Simulation summary

Crystal, Space group, Method, Remark, "Electron mass by G0W0, in the heaviest direction [mₑ]"
V2O5, "P4/n, tetragonal", G₀W₀@r2SCAN, or more, 50
CaV2O6, I4/mmm, G₀W₀@r2SCAN, or more, 50